Simulation summary

| compound | symmetry | case | functional | surface energy [J/m²] |
|---|---|---|---|---|
| (11-20) CuPt-ordered In0.5Ga0.5As surface | R3m, #160 | slab thickness = 12.5 Å | GGA-PBEsol | 0.56 |
| (10-10) TiNiGa surface | P-62m, #189 | slab thickness = 17.4 Å | GGA-PBEsol | 2.43 |